WSSe in R3m, two-dimensional structure, 1L by MS2 (remark: doubtful) -> CBM depth below vacuum 4.05 eV
InGa₅N₆ in P3m1, neutral Ga-site vacancy (site 2 of 5), 36-atom cell, μ_i = μ_i(pure element) by DFT (PBEsol) (remark: doubtful: it includes the strain energy of another functional's geometry) -> energy of formation 7.75 eV
RuNiAl3 in I4mm, (110) surface, 6.5 Å film by DFT (PBE) -> average nearest-neighbour interatomic distance 2.502 Å, film thickness t from the outermost nuclear positions 4.652 Å, minimum nearest-neighbour distance 2.388 Å
Hf3S3TeSe2 in P31m by HSE06@PBE -> calculated E_g 0.95 eV
B2 nickel monoaluminide(110), 16.2-Å-thick slab by r2SCAN meta-GGA -> average DOS within approximately ±0.2 eV of the Fermi level 0.469 states/eV per atom
AgIn in P-6m2, (11-20) surface, 9.7 Å film by DFT (PBE) -> average DOS within approximately ±0.2 eV of the Fermi level 0.377 states/eV per atom
L21 VCo₂Sn(110), 6.3-Å-thick slab by DFT (PBEsol) -> net magnetization 0.11 Bohr magnetons per atom
PZT 50/50 in I4mm by DFT (PBEsol) -> cell length a 5.669 Å, lattice parameter c 8.297 Å, calculated density 8.090 g cm⁻³, average nearest-neighbour interatomic distance 2.051 Å, average bond length from Pb to its 8 closest atoms 2.704 Å
ordered GaSb₀.₂₅P₀.₇₅ in P4̄3m, substitutional Ge impurity at the P site, 1 out of 12 by DFT (PBE) -> cell length a 5.699 Å, doped-site bond distance d_avg, averaged over the 4 nearest neighbours 2.468 Å, relative variation of the volume per atom 0.750 %
Cd₂Zn₂SnGeO₈ in Pmm2 by DFT (PBEsol) -> E_form -1.47 eV/atom
Ti₄SiPd(112̄0) in P6̄m2, 6.7-Å-thick slab by PW91 -> work function Φ 3.75 eV
LuYO₃(112̄0) in P3m1, 7.2-Å-thick slab by HSE06@PBE -> CBM depth below vacuum 1.45 eV
In₂GaAs₂Sb in P3m1 by DFT (PBEsol) -> mean atomic volume 28.3 A^3/atom
Ga₂AlAs₃(112̄0) in P3m1, 8.0-Å-thick slab by r2SCAN+D3(BJ) -> CBM depth below vacuum 4.05 eV
w-boron nitride(101̄0) in P6₃mc, 6.6-Å-thick slab by r2SCAN meta-GGA -> IP 5.89 eV
InGaAl4As6 in P2 by r2SCAN meta-GGA -> calculated widest gap in the density of states around E_F 1.716 eV, calculated HOMO-LUMO gap 1.716 eV